Computed values

Q: What does r²SCAN+D3(BJ) give for VCu8 in I4/mmm (on the lattice of VRh8)?
A: The electronic density of states near the Fermi level (within about 0.2 eV) is 0.510 states/eV per atom, the spin polarization near the Fermi level is 19.02 % and the largest local spin magnetic moment μ_spin is 2.378 μ_B.

Q: What does HISS give for Nb2Ti3V4 in P-3m1 (-1% biaxial strain in the (0001) plane)?
A: The electronic density of states near the Fermi level (within about 0.2 eV) is 0.551 states/eV per atom, the total energy per atom referenced to zero strain is 3.372 meV/atom and the direction-averaged in-plane stress σip (positive for tension) is -3.547 GPa.

Q: What does r²SCAN+rVV10 give for Ga2B2N3P in R3m?
A: The electronic density of states near the Fermi level (within about 0.2 eV) is 0.156 states/eV per atom.

Q: What does r²SCAN give for Cu2AuSn in P4/mmm?
A: The electronic density of states near the Fermi level (within about 0.2 eV) is 0.285 states/eV per atom.

Q: What does PBEsol give for Nb3Ru in Pm-3n (-1% uniaxial strain along [111])?
A: The electronic density of states near the Fermi level (within about 0.2 eV) is 0.726 states/eV per atom, the total energy per atom referenced to zero strain is 0.841 meV/atom and the uniaxial stress (tension positive) is -1.621 GPa.

Q: What does LDA give for VIrCoNi in Pmmm?
A: The electronic density of states near the Fermi level (within about 0.2 eV) is 0.730 states/eV per atom, the ⟨vF⟩ is 2.734 10⁵ m/s, the spin polarization near the Fermi level is -16.27 %, the VRH shear modulus G is 163.8 GPa, the Young's modulus (Voigt–Reuss–Hill average) is 416.4 GPa and the largest local spin magnetic moment μ_spin is 0.565 μ_B.

Q: What does HSE06 give for MgYRh2Sn2 in P-3m1 (on the lattice of MgYRh2Ge2)?
A: The electronic density of states near the Fermi level (within about 0.2 eV) is 0.319 states/eV per atom, the VRH shear modulus G is 65.80 GPa, the Young's modulus (Voigt–Reuss–Hill average) is 175.0 GPa, the C11 is 315.9 GPa, the C12 is 153.9 GPa and the C13 is 126.3 GPa.

Task: estimate the PBEsol result for CsCl-type ruthenium aluminide (+4.5% shear strain between [001] and [110]).
Answer: electronic density of states near the Fermi level (within about 0.2 eV) 0.778 states/eV per atom, ⟨vF⟩ 5.616 10⁵ m/s, total energy per atom referenced to zero strain 11.70 meV/atom and shear stress τ 6.291 GPa

Q: What does MS-PBEl give for HfCr3C2N2 in C2/m?
A: The electronic density of states near the Fermi level (within about 0.2 eV) is 0.373 states/eV per atom.

Task: estimate the r²SCAN result for TaNbW4Mo2 in P-4m2.
Answer: electronic density of states near the Fermi level (within about 0.2 eV) 0.391 states/eV per atom

Q: What does r²SCAN+rVV10 give for RuSe4 in C2/m?
A: The electronic density of states near the Fermi level (within about 0.2 eV) is 0.271 states/eV per atom.

Q: What does r²SCAN give for FeIr4In3 in P4/mmm (on the lattice of FeIr4Al3)?
A: The electronic density of states near the Fermi level (within about 0.2 eV) is 0.555 states/eV per atom, the spin polarization near the Fermi level is -50.14 %, the C11 is 659.4 GPa, the C12 is 260.2 GPa, the C13 is 438.4 GPa and the C33 is 448.6 GPa.

Task: estimate the PBEsol result for IrO2 in P42/mnm (+1.12% shear strain between [100] and [001]).
Answer: electronic density of states near the Fermi level (within about 0.2 eV) 0.468 states/eV per atom, total energy per atom referenced to zero strain 0.462 meV/atom and shear stress τ 1.257 GPa

Q: What does optB88-vdW give for Co3Ni in P63/mmc?
A: The electronic density of states near the Fermi level (within about 0.2 eV) is 0.680 states/eV per atom, the spin polarization near the Fermi level is -54.48 % and the largest local spin magnetic moment μ_spin is 1.571 μ_B.

Q: What does PBEsol give for In4SnC2S in P-6m2?
A: The electronic density of states near the Fermi level (within about 0.2 eV) is 0.223 states/eV per atom.

Q: What does r²SCAN+SOC give for Ru7In3 in C2/m?
A: The electronic density of states near the Fermi level (within about 0.2 eV) is 0.916 states/eV per atom.

Task: estimate the PBEsol result for Ir2Ni in P-3m1.
Answer: electronic density of states near the Fermi level (within about 0.2 eV) 1.319 states/eV per atom and ⟨vF⟩ 3.836 10⁵ m/s

Task: estimate the optPBE-vdW result for Fe2Pt7 in P-62m.
Answer: electronic density of states near the Fermi level (within about 0.2 eV) 0.776 states/eV per atom, spin polarization near the Fermi level -16.20 % and largest local spin magnetic moment μ_spin 3.109 μ_B

Task: estimate the LDA result for Sb2O2Te in I4/mmm.
Answer: electronic density of states near the Fermi level (within about 0.2 eV) 0.094 states/eV per atom

Task: estimate the GAM result for Au5Cu3 in P4/mmm (remark: doubtful: it relaxed to a cell whose proportions differ from the given one's by over 8%).
Answer: electronic density of states near the Fermi level (within about 0.2 eV) 0.294 states/eV per atom

Task: estimate the HSE06 result for Ca2In in Cmcm (at 4.5 GPa) (remark: doubtful: the cell's symmetry or starting geometry may have kept it from a lower structure).
Answer: electronic density of states near the Fermi level (within about 0.2 eV) 0.492 states/eV per atom

Q: What does r²SCAN give for Au2Sn3 in P63/mmc?
A: The electronic density of states near the Fermi level (within about 0.2 eV) is 0.415 states/eV per atom.

Task: estimate the r²SCAN+D3(BJ) result for Cs2CuCl3Br in I4mm.
Answer: electronic density of states near the Fermi level (within about 0.2 eV) 0.493 states/eV per atom

Task: estimate the MS0 result for Mo2IrGe2 in P4/mbm.
Answer: electronic density of states near the Fermi level (within about 0.2 eV) 0.877 states/eV per atom

Q: What does LDA give for Pd6AuAg in P4/mmm (on the lattice of Pd6AuCu) (remark: doubtful)?
A: The electronic density of states near the Fermi level (within about 0.2 eV) is 1.025 states/eV per atom.

Q: What does PBEsol give for Pt7Ge in Fm-3m (+2% uniaxial strain along [110], other dimensions held)?
A: The electronic density of states near the Fermi level (within about 0.2 eV) is 1.100 states/eV per atom, the total energy per atom referenced to zero strain is 4.845 meV/atom and the uniaxial stress (tension positive) is 6.005 GPa.

Q: What does HSE06 give for Ta4V5 in I4/mmm?
A: The electronic density of states near the Fermi level (within about 0.2 eV) is 1.205 states/eV per atom.

Task: estimate the r²SCAN result for AlB2-type zirconium diboride (+1% uniaxial strain along [0001]).
Answer: electronic density of states near the Fermi level (within about 0.2 eV) 0.102 states/eV per atom, total energy per atom referenced to zero strain 1.237 meV/atom and uniaxial stress (tension positive) 3.905 GPa

Q: What does GAM give for Mg2Ni2Si3 in C2/m (at 8 GPa)?
A: The electronic density of states near the Fermi level (within about 0.2 eV) is 0.269 states/eV per atom.

Task: estimate the WC result for YbCd2P2 in P-3m1 (remark: doubtful: the average over energy may be far from the value at the Fermi level itself, and can even change the other way).
Answer: electronic density of states near the Fermi level (within about 0.2 eV) 0.567 states/eV per atom

Q: What does vdW-DF3-opt1 give for BaNiPb2 in Cmcm?
A: The electronic density of states near the Fermi level (within about 0.2 eV) is 0.707 states/eV per atom.

Q: What does TPSS give for Ga2SiO in I-42d?
A: The electronic density of states near the Fermi level (within about 0.2 eV) is 0.056 states/eV per atom.